the gas-phase dissociative electron attachment e⁻ + tBuNH2 → NHtBu + H⁻ (parent molecule: tert-butylamine) was studied in r²SCAN-D4//ωB97X-D3(BJ) (remark: not checked against measurements), where its thermodynamic threshold (T = 0 K) equals 3.36 eV.
the gas-phase ion-pair formation e⁻ + RuH(CO) → RuH⁻ + CO⁺ + e⁻ was studied in ωB97M-V//ωB97X-D3(BJ) (remark: not checked against measurements; spin-contaminated), where its thermodynamic threshold (T = 0 K) equals 15.52 eV.
a wurtzite Al0.67Sc0.33N(0001) capacitor with short-circuited Al(111) electrodes (8 cation planes thick, ordered alloy with zigzag chains of the rarer cation, fcc Al strained to fit the film, abrupt single-domain model, with 1/3 F added for each outermost cation at its top interface, polarized away from the top interface) was studied in r²SCAN+rVV10 (remark: not checked against measurements), where its average out-of-plane polar off-centering of cations relative to anions in the bulk equals 0.50 Å.
Within transition-state theory on r²SCAN+rVV10, the reaction ethanedithiol → HS* + C2H4* + HS* (in which further bonds part too; ethanedithiol = 1,2-ethanedithiol) on pristine Cu(111) (10 Pa gas pressure, 0.88 nm² cell) (remark: this method missed its lab check on sticking probabilities; other bonds change too; with estimated vibrations) is found to have a log10 of the net rate per site in s⁻¹ at 150 °C, for this reaction in the absence of competing ones of 4.4, a log10 of the net rate per site in s⁻¹ at 250 °C, for this reaction in the absence of competing ones of 4.4, a log10 of the net rate per site in s⁻¹ at 350 °C, for this reaction in the absence of competing ones of 4.3 and a log10 of the net rate per site in s⁻¹ at 450 °C, for this reaction in the absence of competing ones of 3.8.
the reaction CO* → C* + O* on Ir(111) precovered with 3.9 CH per nm² (A = 1.03 nm²) was studied in harmonic transition-state theory on r²SCAN+rVV10//rev-vdW-DF2 (remark: the same calculation in rev-vdW-DF2 missed its lab check on clean surfaces' barriers), where its log10 of the forward rate coefficient in s⁻¹ at 200 °C equals -25.2, its log10 of the forward rate coefficient in s⁻¹ at 300 °C equals -18.7, its log10 of the forward rate coefficient in s⁻¹ at 400 °C equals -14.2, its log₁₀(k_−1/s⁻¹), reverse step, per site with θ = 1 for each reacting adsorbate, T = 300 °C equals -3.6 and its common logarithm of the reaction probability per surface collision from the gas phase at 300 °C, layer blocking not included equals -15.5.
Within r²SCAN ΔSCF on r²SCAN+rVV10 geometries, a Cl atom (bonded to 3 Ru of the surface; one of 2 alike) of reacted Cl2 (split into 2 × Cl (on Ru)) on Ru(0001), with a quarter layer of O in hcp hollows (2×2) (coverage 0.99 per nm²) (remark: other products may be lower) is found to have a Cl 2p3/2 BE (vs. E_F, one-point calibration to experiment) of 198.50 eV.
gaseous SiMe2(OEt) (name: ethoxodimethylsilicon) was studied in ωB97M-V without VV10//ωB97X-D3(BJ), where its dipole moment equals 1.00 D.
gas-phase ZrCl(OH) fragmentation yielding ZrCl and OH was studied in CCSD(T)//ωB97X-D3(BJ) (remark: not checked against measurements; a ground state's spin is unsure), where its dissociation energy at 0 K equals 5.84 eV.
the surface reaction AlH(CH3)2Cl(ads) + Ti(CH3)Cl2(ads) → Ti(CH3)2Cl2(ads) + AlH(CH3)Cl(ads) on Al-terminated Al3Ti(110) was studied in optB88-vdW//rev-vdW-DF2 (remark: this method puts whole depositions too far uphill), where its energy of reaction with all species adsorbed separately equals -0.39 eV.
a cluster of 6 Cu atoms on a MoSe2 monolayer (before reaction with the surface) was studied in r²SCAN+rVV10 (remark: this method missed its lab check), where its energy of the heaped or upright form less the flat-lying form equals -0.23 eV.
Within r²SCAN with semicore states, an O atom (bonded to 2 In and 2 Zn at 2.04 to 2.15 Å) in a-In–Ga–Zn–O with cation ratio In:Ga:Zn = 3:1:2 (defect-free quenched configuration #6) (remark: such values missed their lab check; a learned potential made the glass) is found to have a NQCC C_Q for ¹⁷O of 2.71 MHz.
An In atom (bonded to 5 O; 2.77 Å from the defect) at interstitial H (charge -1; as a hydroxyl; nearest metals In at 2.6 Å, In at 2.8 Å, In at 2.9 Å, Ga at 3.0 Å and In at 3.1 Å) in a-In–Ga–Zn–O with cation ratio In:Ga:Zn = 2:2:1 was studied in LAK on r²SCAN geometries (remark: such values missed their lab check, which had only other elements; a learned potential made the glass; the structure isn't a minimum in HSE06; metals trap two of the electrons, and in HSE06 such forms are almost never as stable as charge +1; includes a lasting rearrangement of the glass), where its C_Q(¹¹⁵In) equals -334 MHz.
Within RPA@PBEsol//r²SCAN+rVV10, EtOH adsorbed on bare cubic TaN(100), distorted (not dissociated, surface concentration 0.65E14 cm-2) (remark: not checked against measurements; the thin slab distorts; the surface is metastable, as it has a lower form) is found to have an adsorption energy, defined as E(adsorbate/surface) − E(surface) − E(free adsorbate) of -1.04 eV.
Within DFT-r2SCAN, the Cu-F complex (substitutional Cu and off-center substitutional F on two Al sites) in Al (space group No. 225) (supercell of 108 sites, pair distance 4.26 Å, ideal sites 2.82 Å apart, no shared host neighbours, F with 3 neighbouring Al) is found to have a shortest fluorine-aluminum distance of 1.94 Å and a displacement of F from the ideal lattice site of 1.56 Å.
the gas-phase reaction Sn(NEt2)4 + H2S → Sn(NEt2)3(SH) + HNEt2 was studied in ωB97M(2)//PBE0-D3(BJ) (remark: not checked against measurements; the reactants first form a complex; the barrier from the reactants' complex may be much higher), where its one-step activation enthalpy at 298 K relative to the separated reactants equals -0.6 kJ mol⁻¹.
Mn at the coherent Cu(111)/bilayer h-BN interface (interfacial solute density of one atom per 0.66 nm², 1:1 surface cells in coincidence at 0°, BN side strained by 0.7% and 0.7%) was studied in r²SCAN+rVV10 (remark: not checked against measurements; an idealized interface, with no sites tried inside the BN; includes a transfer of charge that parted faces wouldn't have), where its E_seg^FS, solute from a bulk substitutional site in Cu to the BN fracture surface (negative = binding) equals 3.24 eV.
A Cd substitutional (Cd(C)) in C (space group No. 227) (energetically preferred configuration in each charge state) was studied in DFT-HSE06, where its transition level ε(0/+1) measured from the VBM equals 1.60 eV, its pressure coefficient of the energy separation from the VBM up to the (+1/0) level equals 2 meV/GPa and its d(E_C − E_T)/dp, +1/0 level equals 4 meV/GPa.
An In atom (bonded to 6 O at 2.08 to 2.32 Å) in a-InGaZnO4 (low density, 4.75 g/cc) (defect-free quenched configuration #8) was studied in HSE06 on r²SCAN geometries (remark: such values missed their lab check, which had only other elements; a learned potential made the glass), where its C_Q(¹¹⁵In) equals 183 MHz.
Within r²SCAN molecular dynamics, one impact of a neutral 5 eV H atom on F-Si(100)(2×1) with one Si-F bond on each dimer atom (incident along the normal, on a line that passes 1.31 Å from Si 2.5 Å below the top and 0.63 Å from Si 3.9 Å below the top, slab at 0 K, depths below the host's highest atom, negative above it) (remark: one trajectory, not a mean) is found to have a lattice kinetic energy of the slab at time 86.8 fs of 0.29 eV.
the intermediate in the aqueous oxidation of the Si-H bond of SiH(GeH3)F-H (a cluster model of SiGe) by peracetic acid (3 further explicit waters, etchant at 1 mol/L, multistep oxidation; at this point: adduct) was studied in ωB97M-V/SMD//B3LYP-D4, where its Wiberg index of the scissile Si–H bond to the leaving group equals 0.88, its central Si atomic charge (IAO) equals 0.96 e, its leaving H atom charge (IAO) equals -0.19 e and its Si–O Wiberg index for the newly created bond equals 0.37.
Within LDA on PBEsol geometries, amorphous-phase Ru80Al20 (melt-quench model) (remark: one sample is partly crystalline; a learned potential made the glass) is found to have an electronic density of states at the Fermi energy of 0.90 states/(eV atom).
a neutral Ga atom interacting with a neutral Cs atom in vacuum (energies in the center-of-mass system, collision at zero impact parameter, lowest state found) was studied in scalar-relativistic LDA (remark: not checked against measurements), where its r_min(E = 1 eV) equals 2.279 Å, its r_min(E = 3 eV) equals 2.073 Å, its r_min(E = 10 eV) equals 1.771 Å, its r_min(E = 30 eV) equals 1.473 Å, its r_min(E = 100 eV) equals 1.152 Å and its r_min(E = 300 eV) equals 0.898 Å.
Within r²SCAN+rVV10//rev-vdW-DF2, the reaction CHCO* → CHC* + O* on Mo(111) (remark: not checked against measurements) is found to have an energy of reaction with all species adsorbed separately of -1.16 eV.
monoclinic (P21/c) HfO2 with Gd on 6.25% of the cation sites and compensating vacancies on 1.56% of the O sites (clamped to the polar phase's (111) plane at +2% biaxial strain, in its own lowest orientation, one quasi-random Hf30Gd2O63 cell) was studied in HSE06 on r²SCAN+rVV10 geometries (remark: not checked against measurements; 4f levels left out), where its computed band gap E_g (counting any defect levels) equals 5.3 eV.
Within DFT (LDA), tetragonal P42/nmc ZrO2 containing 12.5 substitutional Ge atoms per 100 cation sites (dopants successively filling adjacent cation sheets normal to the polar phase's [100] direction) (Zr28Ge4O64 supercell, zero stress) (remark: not checked against measurements; the tetragonal cell is distorted, and is tetragonal only on average) is found to have an average ion-clamped dielectric constant ε_∞ of 5.45.
gaseous InMePh (name: methyl(phenyl)indium) was studied in r²SCAN-D4//ωB97X-D3(BJ) (remark: not checked against measurements), where its vertical ionization energy equals 6.83 eV, its IP_ad equals 5.82 eV, its vertical electron affinity equals 0.97 eV, its EA_ad equals 1.46 eV and its VDE of the anion equals 1.72 eV.
Within LAK on r²SCAN geometries, an In atom (neighbours O at 2.11, 2.12, 2.17, 2.20, 2.23 and 2.48 Å; nearest metal Ga at 3.01 Å; 5.54 Å from the defect) at an O vacancy (charge +1; the missing O was bonded to 2 Ga and 1 Zn; nearest metals Ga at 1.7 Å, Zn at 2.9 Å, Ga at 3.0 Å, Ga at 3.1 Å and Ga at 3.3 Å) in a-In–Ga–Zn–O with cation ratio In:Ga:Zn = 1:3:2 (remark: a learned potential made the glass; this form is never the stable one in HSE06) is found to have an integrated s spin density within the atom's PAW sphere of 0.002 electrons, a p component of the local spin magnetization in the PAW sphere of 0.000 electrons and a local d spin magnetization in the PAW sphere of 0.001 electrons.
Within r²SCAN+rVV10, orthorhombic Pca2_1 ZrO2 with Y and Ce on 6.25% and 3.12% of the cation sites and compensating V_O on 1.56% of the O sites (σ = 0, Zr29Y2CeO63 SQS (one configuration), monodomain, direction 1 = longest axis, direction 3 = +P defined from the fluorite structure) (remark: not checked against measurements) is found to have a piezoelectric modulus e33 of -1.47 C/m2, a piezoelectric modulus e31 of -1.16 C/m2, a piezoelectric modulus e32 of -1.78 C/m2, a piezoelectric modulus e15 of -0.13 C/m2 and a piezoelectric modulus e24 of 0.72 C/m2.
Within DFT-r2SCAN, F on O's site in a stack of monoclinic HfO2(010) between Pt(111) electrodes (9.7 Å from the electrode's outer plane at interface 1, in the monoclinic HfO2, at a site bonded to 3 Hf, 9.4×10¹³ per cm²) (remark: one site in one model; not checked against measurements) is found to have an E^f at E_F of the metal electrode, vs. F2 and O2 molecules of -0.44 eV.
the gas-phase dissociative electron attachment e⁻ + RhCl(NH2) → RhCl + NH2⁻ was studied in CCSD(T)//ωB97X-D3(BJ) (remark: not checked against measurements; a ground state's spin is unsure), where its thermodynamic threshold (T = 0 K) equals 1.84 eV.
Within DFT-r2SCAN, P at the N position next to an interstitial H atom (P(N)–H(i)) in GaN (charge -1, Cs symmetry, local vibrational mode: the 2nd highest of 3) is found to have a fraction of the mode's kinetic energy localized on the defect's H atom of 0.95 and a polar angle θ of the displacement relative to c (defect H) of 89 deg.
Within RPBE on r²SCAN geometries, Si on Ti's site in amorphous Ti47N33O20 (mean over sites) (remark: not checked against measurements; a learned potential made the glass) is found to have a formation energy of the substitutional atom, bulk Si and Ti references of 2.94 eV.